First-principles data

bare Cu(111), surface Cu atom (bonded to 9 Cu, and to I of the adsorbate; level with the adsorbate-free surface's top heavy atom; one of 8 alike) beside reacted GaI3 (split into GaI (on Cu) and 2 × I (on Cu)), coverage 1.14 per nm² by PBEsol ΔSCF on r2SCAN+rVV10 geometries (remark: its lab check passed, but had no case like this; other products may be lower) => Cu 2p3/2 core-level binding energy relative to EF (calibrated against one experimental peak) 932.70 eV, ΔEB(Cu 2p3/2) relative to the substrate line -0.11 eV